LAK on r2SCAN geometries predicts that a Zn atom (neighbours O at 1.97, 2.00 and 2.04 Å; H at 1.63 Å; nearest metal Zn at 2.67 Å; 1.63 Å from the defect) at an O vacancy holding two H (charge +2; as one H on metal and a hydroxyl; the missing O was bonded to 2 In and 2 Zn; nearest metals Zn at 1.9 Å, Zn at 2.0 Å, In at 2.3 Å, In at 2.7 Å and Ga at 3.5 Å) in amorphous InGaZnO4 of low density (5.24 g/cm³) (remark: such values missed their lab check; a learned potential made the glass; the sign means little, as η is near 1) has a quadrupole coupling C_Q of ⁶⁷Zn of -14.7 MHz and a field-gradient asymmetry η of 0.97.